DFT results

## MoP in P-6m2, No. 187, freestanding [2-1-10]-oriented nanowire, 0.58 nm in diameter,, 6 atoms per repeat, as Mo3P3
r2SCAN results
fraction of bulk bonds broken in the ideal cut (bond cutoff 2.94 Å): 39 %
fraction of undercoordinated atoms in the ideal bulk-cut structure: 100 %

## CoSi2 in Fm-3m, free-standing 0.87 nm diameter [110] nanowire, 18 atoms per repeat, as Co6Si12
r2SCAN results
fraction of bulk bonds broken in the ideal cut (bond cutoff 2.76 Å): 26 %
fraction of undercoordinated atoms in the ideal bulk-cut structure: 78 %

## IrAl in Pm-3m, No. 221, freestanding [111]-oriented nanowire, 0.57 nm in diameter,, 10 atoms per repeat, as Al5Ir5
r2SCAN results
fraction of bulk bonds broken in the ideal cut (bond cutoff 3.11 Å): 46 %
fraction of undercoordinated atoms in the ideal bulk-cut structure: 100 %

## Pt in Fm-3m, No. 225, freestanding [110]-oriented nanowire, 0.98 nm in diameter,, 14 atoms per repeat
PBEsol results
fraction of bulk bonds broken in the ideal cut (bond cutoff 3.32 Å): 25 %
fraction of undercoordinated atoms in the ideal bulk-cut structure: 71 %

## IrSi in Pnma, No. 62, freestanding [001]-oriented nanowire, 0.42 nm in diameter,, 6 atoms per repeat, as Ir3Si3
r2SCAN results
fraction of bulk bonds broken in the ideal cut (bond cutoff 2.89 Å): 58 %
fraction of undercoordinated atoms in the ideal bulk-cut structure: 100 %

## Mo in Im-3m, free-standing 0.86 nm diameter [111] nanowire, 10 atoms per repeat
r2SCAN results
fraction of bulk bonds broken in the ideal cut (bond cutoff 3.28 Å): 31 %
fraction of undercoordinated atoms in the ideal bulk-cut structure: 80 %

## Ta in Im-3m, No. 229, freestanding [110]-oriented nanowire, 0.83 nm in diameter,, 14 atoms per repeat
r2SCAN results
fraction of bulk bonds broken in the ideal cut (bond cutoff 3.44 Å): 37 %
fraction of undercoordinated atoms in the ideal bulk-cut structure: 86 %

## MoSi2 in I4/mmm, free-standing 0.77 nm diameter [001] nanowire, 27 atoms per repeat, as Mo9Si18
r2SCAN results
fraction of bulk bonds broken in the ideal cut (bond cutoff 3.13 Å): 27 %
fraction of undercoordinated atoms in the ideal bulk-cut structure: 89 %

## Ir in Fm-3m, No. 225, freestanding [110]-oriented nanowire, 1.24 nm in diameter,, 23 atoms per repeat
r2SCAN results
fraction of bulk bonds broken in the ideal cut (bond cutoff 3.27 Å): 20 %
fraction of undercoordinated atoms in the ideal bulk-cut structure: 61 %

## Nb in Im-3m, No. 229, freestanding [100]-oriented nanowire, 1.32 nm in diameter,, 25 atoms per repeat
r2SCAN results
fraction of bulk bonds broken in the ideal cut (bond cutoff 3.45 Å): 22 %
fraction of undercoordinated atoms in the ideal bulk-cut structure: 64 %

## Co in P63/mmc, free-standing 0.93 nm diameter [10-10] nanowire, 28 atoms per repeat
PBEsol results
fraction of bulk bonds broken in the ideal cut (bond cutoff 2.92 Å): 25 %
fraction of undercoordinated atoms in the ideal bulk-cut structure: 71 %

## TaP in I41md, free-standing 0.65 nm diameter [110] nanowire, 10 atoms per repeat, as Ta5P5
r2SCAN results
fraction of bulk bonds broken in the ideal cut (bond cutoff 3.03 Å): 33 %
fraction of undercoordinated atoms in the ideal bulk-cut structure: 90 %

## WC in P-6m2, No. 187, freestanding [2-1-10]-oriented nanowire, 1.54 nm in diameter,, 52 atoms per repeat, as W26C26
r2SCAN results
fraction of bulk bonds broken in the ideal cut (bond cutoff 2.64 Å): 14 %
fraction of undercoordinated atoms in the ideal bulk-cut structure: 40 %

## Al3Ti in I4/mmm, No. 139, freestanding [100]-oriented nanowire, 0.79 nm in diameter,, D022 structure, 12 atoms per repeat, as Al9Ti3
r2SCAN results
fraction of bulk bonds broken in the ideal cut (bond cutoff 3.24 Å): 36 %
fraction of undercoordinated atoms in the ideal bulk-cut structure: 100 %

## NiSi2 in Fm-3m, free-standing 1.21 nm diameter [100] nanowire, 48 atoms per repeat, as Ni16Si32
r2SCAN results
fraction of bulk bonds broken in the ideal cut (bond cutoff 2.8 Å): 19 %
fraction of undercoordinated atoms in the ideal bulk-cut structure: 58 %

## Os in P6_3/mmc, No. 194, freestanding [10-10]-oriented nanowire, 1.65 nm in diameter,, 72 atoms per repeat
r2SCAN results
fraction of bulk bonds broken in the ideal cut (bond cutoff 3.21 Å): 16 %
fraction of undercoordinated atoms in the ideal bulk-cut structure: 50 %

## RhSi in Pnma, No. 62, freestanding [001]-oriented nanowire, 0.62 nm in diameter,, 14 atoms per repeat, as Rh7Si7
r2SCAN results
fraction of bulk bonds broken in the ideal cut (bond cutoff 2.89 Å): 39 %
fraction of undercoordinated atoms in the ideal bulk-cut structure: 100 %

## TiSi in Pnma, No. 62, freestanding [001]-oriented nanowire, 0.82 nm in diameter,, 18 atoms per repeat, as Ti9Si9
r2SCAN results
fraction of bulk bonds broken in the ideal cut (bond cutoff 3.08 Å): 28 %
fraction of undercoordinated atoms in the ideal bulk-cut structure: 89 %

## RhAl in Pm-3m, No. 221, freestanding [110]-oriented nanowire, 0.49 nm in diameter,, 6 atoms per repeat, as Al3Rh3
r2SCAN results
fraction of bulk bonds broken in the ideal cut (bond cutoff 3.09 Å): 57 %
fraction of undercoordinated atoms in the ideal bulk-cut structure: 100 %

## Rh in Fm-3m, No. 225, freestanding [100]-oriented nanowire, 0.43 nm in diameter,, 4 atoms per repeat
r2SCAN results
fraction of bulk bonds broken in the ideal cut (bond cutoff 3.23 Å): 58 %
fraction of undercoordinated atoms in the ideal bulk-cut structure: 100 %

## NiAl in Pm-3m, No. 221, freestanding [110]-oriented nanowire, 0.61 nm in diameter,, 10 atoms per repeat, as Al5Ni5
r2SCAN results
fraction of bulk bonds broken in the ideal cut (bond cutoff 2.97 Å): 43 %
fraction of undercoordinated atoms in the ideal bulk-cut structure: 100 %

## Al in Fm-3m, No. 225, freestanding [100]-oriented nanowire, 2.11 nm in diameter,, 88 atoms per repeat
r2SCAN results
fraction of bulk bonds broken in the ideal cut (bond cutoff 3.38 Å): 13 %
fraction of undercoordinated atoms in the ideal bulk-cut structure: 41 %

## Ag in Fm-3m, No. 225, freestanding [110]-oriented nanowire, 2.04 nm in diameter,, 55 atoms per repeat
r2SCAN results
fraction of bulk bonds broken in the ideal cut (bond cutoff 3.48 Å): 13 %
fraction of undercoordinated atoms in the ideal bulk-cut structure: 42 %

## Ru in P6_3/mmc, No. 194, freestanding [2-1-10]-oriented nanowire, 0.44 nm in diameter,, 3 atoms per repeat
r2SCAN results
fraction of bulk bonds broken in the ideal cut (bond cutoff 3.17 Å): 56 %
fraction of undercoordinated atoms in the ideal bulk-cut structure: 100 %

## RuAl in Pm-3m, No. 221, freestanding [110]-oriented nanowire, 0.8 nm in diameter,, 16 atoms per repeat, as Al8Ru8
r2SCAN results
fraction of bulk bonds broken in the ideal cut (bond cutoff 3.1 Å): 34 %
fraction of undercoordinated atoms in the ideal bulk-cut structure: 88 %

## Au in Fm-3m, No. 225, freestanding [110]-oriented nanowire, 0.48 nm in diameter,, 3 atoms per repeat
r2SCAN results
fraction of bulk bonds broken in the ideal cut (bond cutoff 3.5 Å): 56 %
fraction of undercoordinated atoms in the ideal bulk-cut structure: 100 %

## CoAl in Pm-3m, No. 221, freestanding [111]-oriented nanowire, 0.64 nm in diameter,, 14 atoms per repeat, as Al7Co7
PBEsol results
fraction of bulk bonds broken in the ideal cut (bond cutoff 2.93 Å): 37 %
fraction of undercoordinated atoms in the ideal bulk-cut structure: 86 %

## Al3Sc in Pm-3m, No. 221, freestanding [110]-oriented nanowire, 1.55 nm in diameter,, 64 atoms per repeat, as Al48Sc16
r2SCAN results
fraction of bulk bonds broken in the ideal cut (bond cutoff 3.47 Å): 17 %
fraction of undercoordinated atoms in the ideal bulk-cut structure: 53 %

## PtAl in P2_13, No. 198, freestanding [100]-oriented nanowire, 0.87 nm in diameter,, 20 atoms per repeat, as Al10Pt10
r2SCAN results
fraction of bulk bonds broken in the ideal cut (bond cutoff 3.12 Å): 31 %
fraction of undercoordinated atoms in the ideal bulk-cut structure: 80 %

## TiSi2 in Fddd, No. 70, freestanding [100]-oriented nanowire, 0.47 nm in diameter,, with a the shortest axis and c the longest, 6 atoms per repeat, as Ti2Si4
r2SCAN results
fraction of bulk bonds broken in the ideal cut (bond cutoff 3.06 Å): 50 %
fraction of undercoordinated atoms in the ideal bulk-cut structure: 100 %

## WSi2 in I4/mmm, No. 139, freestanding [110]-oriented nanowire, 0.95 nm in diameter,, 24 atoms per repeat, as W8Si16
r2SCAN results
fraction of bulk bonds broken in the ideal cut (bond cutoff 3.13 Å): 27 %
fraction of undercoordinated atoms in the ideal bulk-cut structure: 75 %

## Cu in Fm-3m, free-standing 0.76 nm diameter [110] nanowire, 10 atoms per repeat
r2SCAN results
fraction of bulk bonds broken in the ideal cut (bond cutoff 3.03 Å): 30 %
fraction of undercoordinated atoms in the ideal bulk-cut structure: 80 %